Ti2Pb (space group P63/mmc) / DFT-LDA (remark: without LO-TO splitting) / top optical phonon 277 cm⁻¹
Sr3As2 (space group P-3m1) / DFT (PBEsol) (remark: doubtful) / static permittivity 17.7
AgTaCl6 (space group R-3, no. 148), at 1 GPa / rev-vdW-DF2 / lowest optical phonon at the zone centre (negative if imaginary) 48.01 cm⁻¹
Hg3ZnTe4 (space group Amm2, no. 38), at 4 GPa / r2SCAN meta-GGA / lattice constant a 4.444 Å / lattice constant b 8.913 Å / lattice constant c 12.56 Å / density 7.856 g/cm³ / mean distance to the nearest neighbour 2.682 Å / shortest distance from Hg to its first shell of neighbours 2.749 Å
Ba2PtH4 (space group I4/mmm, no. 139) / DFT (PBEsol) / mean electron mass 0.49 electron masses
lithium caesium sulphate (space group F-43m, no. 216) / DFT (PBEsol) / bulk modulus 41 GPa
LuGaB2O6 (space group R-3, no. 148) / HSE06 hybrid DFT / calculated band gap 6.85 eV
ZrNbAlC (space group P63mc) / r2SCAN meta-GGA / density of states within about 0.2 eV of the Fermi level 0.325 states/eV per atom
RbNa2TeH (space group P4/mmm, no. 123) / r2SCAN meta-GGA / volume 27.0 Å³ per atom
platinum monogermanide (space group P4/nmm, no. 129) / BLYP / density of states within about 0.2 eV of the Fermi level 0.257 states/eV per atom / mean Fermi velocity 6.741 10⁵ m/s
La4Ni2Zn2BC (space group I4/mmm, no. 139) / r2SCAN meta-GGA / volume 21.8 Å³ per atom
Ba2Au (space group Fm-3m, no. 225) / HSE06 hybrid DFT / lowest optical phonon at the zone centre (negative if imaginary) 67.28 cm⁻¹
A15 Nb3Te / HSE12s+SOC / volume 17.9 Å³ per atom
Y2Si3 (space group Imm2, no. 44) / DFT (PBEsol) / density of states within about 0.2 eV of the Fermi level 0.341 states/eV per atom / shear modulus (Hill average) 39.79 GPa / Young's modulus (Hill average) 103.1 GPa / Drude plasma energy (mean over directions) 2.602 eV / resistivity times mean free path, ρλ (mean over directions) 32.65 10⁻¹⁶ Ω m² / Poisson's ratio (Hill average) 0.295
Ga2Al3N5 (space group R3m, no. 160) / PET-OMat-S+D3(BJ) (machine-learned potential) (remark: without LO-TO splitting) / top optical phonon 821 cm⁻¹
GaSbTeO6 (space group P312, no. 149) / DFT (PBEsol) / hole mass (harmonic mean over directions) 0.703 m_e / shear modulus (Hill average) 25.02 GPa / Young's modulus (Hill average) 65.63 GPa / elastic constant C11 187.7 GPa / elastic constant C12 100.7 GPa / elastic constant C13 26.95 GPa
YLuGe2O7 (space group C2, no. 5) / DFT (PBEsol) / long-wavelength refractive index (mean over directions) 1.897
yttrium vanadate (space group P4/nbm, no. 125) / HSE06 hybrid DFT / calculated smallest direct gap 3.743 eV [experiment: YVO4 (I41/amd): band gap = 3.5 eV]
Sn3Se4 (space group C2/m, no. 12) / HSE12s+SOC / density of states within about 0.2 eV of the Fermi level 0.347 states/eV per atom
CaMg3H4N4 (space group P2, no. 3) / AM05 / bulk modulus 71 GPa
Ba2TiOS3 (space group Immm, no. 71) / optB88-vdW (remark: doubtful) / mean electron mass 0.96 electron masses
Cd2SeTe (space group Pmc2_1, no. 26) / HSE06 hybrid DFT / calculated smallest direct gap 1.526 eV
ZrO2 (space group P42/nmc), +2% uniaxial strain along [001] / DFT (PBEsol) / lowest optical phonon at the zone centre (negative if imaginary) 96.95 cm⁻¹ / mean lattice thermal conductivity at 300 K 4.584 W/(m K) / lattice thermal conductivity across the c axis at 300 K 5.127 W/(m K) / lattice thermal conductivity along the c axis at 300 K 3.498 W/(m K) / mean lattice thermal conductivity at 300 K with a single isotope of each element 4.598 W/(m K) [experiment: unstrained ZrO2 (P42/nmc): thermal conductivity = 2.3 W/(m K) (TZP ceramic); unstrained ZrO2 (tetragonal (Y-TZP), P42/nmc): thermal conductivity = 3 W/(m K) (ceramic, yttria-stabilised); unstrained ZrO2 (tetragonal, P42/nmc): thermal conductivity = 2.5 W/(m K) (ceramic, 293 K, Y2O3-stabilised (Y-TZP))]
YGaCO (space group R-3m, no. 166), -1.5% [1-100] uniaxial strain / DFT (PBEsol) / lowest optical phonon at the zone centre (negative if imaginary) 87.50 cm⁻¹ / mean electronic relative permittivity 8.312 / long-wavelength refractive index (mean over directions) 2.883